Simulation summary

At the optB88-vdW level, the (100) surface of IrCoGeSi in P21, #4 (4.6 Å slab) shows a workfunction of 4.7 eV.

At the DFT (PBEsol) level, the (010) surface of TiGeO4 in Cmmm, #65 (12.9 Å slab) shows an EA of 6.4 eV.

At the DFT (PBEsol) level, the (11-20) surface of LiNiOS in P3m1 (6.0 Å film) shows a specific surface energy of 0.5 J/m^2.

According to DFT (PBE), the (110) surface of GeAlAsSe in P4/mmm, #123 (5.5 Å slab) has an average DOS within approximately ±0.2 eV of the Fermi level of 0.224 states/eV per atom.

At the DFT (PBEsol) level, the (001) surface of B20 PtAl (9.7 Å slab) shows an average DOS within approximately ±0.2 eV of the Fermi level of 0.294 states/eV per atom.

At the optB88-vdW level, As incorporated on the Se sublattice (As(Se)) (next to 3 Hf) in HfTaSe4 in P-3m1, #164 (1/16 substitution) shows a substitution energy of 1.8 eV.

According to r2SCAN meta-GGA, Mo incorporated on the Nb sublattice (Mo(Nb)) in HfNbC2 in R-3m, #166 (1/7 substitution) has an average DOS within approximately ±0.4 eV of the Fermi level of 0.304 states/eV per atom.

According to DFT (PBE), the (111) surface of fluorite-type AuGa2 (10.7 Å slab) has an average nearest-neighbor distance of 2.687 Å, a geometric slab thickness excluding atomic radii of 8.965 Å and a shortest nearest-neighbor distance of 2.672 Å.